In-Ga-Zn oxide (amorphous, 1:2:1 metal atomic ratio), O atom (bonded to 1 In, 2 Ga and 1 Zn; 3.37 Å from the defect) at an O vacancy holding one H (charge -1; as H on metal; the missing O was bonded to 2 In, 1 Ga and 1 Zn; nearest metals Zn at 1.9 Å, In at 2.3 Å, In at 2.3 Å, Ga at 2.5 Å and In at 3.4 Å); HSE06 on r2SCAN geometries (remark: such values missed their lab check; a learned potential made the glass; it may ionize in a larger cell; metals trap two of the electrons, and in HSE06 such forms are almost never as stable as charge +1; the sign means little, as η is near 1); ¹⁷O NMR quadrupolar coupling parameter C_Q: -2.82 MHz
In-Ga-Zn oxide (amorphous, 10:1:1 metal atomic ratio), O atom (bonded to 3 In and 1 Zn; 2.92 Å from the defect) at an O vacancy holding one H (charge -1; as H on metal; the missing O was bonded to 3 In and 1 Zn; nearest metals In at 2.1 Å, In at 2.1 Å, Zn at 2.2 Å, In at 2.6 Å and Zn at 3.7 Å); r²SCAN (remark: such values missed their lab check; a learned potential made the glass; it may ionize in a larger cell; metals trap two of the electrons, and in HSE06 such forms are almost never as stable as charge +1); ¹⁷O NMR quadrupolar coupling parameter C_Q: 2.75 MHz; electric field gradient asymmetry parameter: 0.21